Simulation summary

RPBE predicts that Ti3InO6 in R3 (remark: doubtful: it includes the strain energy of another functional's geometry) has a ΔH_mix relative to In2O3 (R-3c) and Ti2O3 (R-3c) of 78.74 meV atom⁻¹.
SevenNet-0 (machine-learned potential) predicts that InO3Ti in R3c (remark: doubtful: the cell and its end members may not have kept one structure) has a ΔH_mix relative to In2O3 (R-3c) and Ti2O3 (R-3c) of 35.79 meV atom⁻¹.
RPBE predicts that TiIn3O6 in R3 (remark: doubtful: it includes the strain energy of another functional's geometry) has a ΔH_mix relative to In2O3 (R-3c) and Ti2O3 (R-3c) of 22.65 meV atom⁻¹.